Calculated properties

A neutral vacancy on the In sublattice (site 3 of 5) in In5GaP6 in P3m1 (relative to the pure elements, supercell of 36 atoms) was studied in r2SCAN, where its defect formation energy equals 4.57 eV.

A neutral Li interstitial in FePO4 in P-1 (36-atom cell, from the pure elements) was studied in PBEsol, where its defect formation energy equals -2.51 eV.

A neutral Ga vacancy (site 2 of 2) in In2Ga3N5 in Imm2 (30-atom cell, from the pure elements) was studied in optPBE-vdW (remark: doubtful: it includes the strain energy of another functional's geometry), where its defect formation energy equals 7.47 eV.

Within r2SCAN, a neutral vacancy on the O sublattice in Ti3InO in Cmcm (relative to the pure elements, supercell of 30 atoms) is found to have a defect formation energy of 6.11 eV.

A neutral vacancy on the Pb sublattice (site 1 of 2) in SrPb2Ti3O9 in Pm (relative to the pure elements, supercell of 30 atoms) was studied in BLYP (remark: doubtful: it includes the strain energy of another functional's geometry), where its defect formation energy equals 3.45 eV.

A neutral vacancy on the N sublattice (site 1 of 2) in Zr4AlN3 in P6_3/mmc (relative to the pure elements, supercell of 48 atoms) was studied in N12 (remark: doubtful: it includes the strain energy of another functional's geometry), where its defect formation energy equals 2.96 eV.

A neutral Au-on-In antisite defect in Ca3Au2AgIn3 in P31m (relative to the pure elements, supercell of 27 atoms) was studied in HSE06 (remark: doubtful: it includes the strain energy of another functional's geometry), where its defect formation energy equals -0.09 eV.

Within r2SCAN+rVV10, a neutral vacancy on the C sublattice (site 1 of 3) in Zr8C4O in P-4m2 (relative to the pure elements, supercell of 26 atoms) is found to have a defect formation energy of 2.46 eV.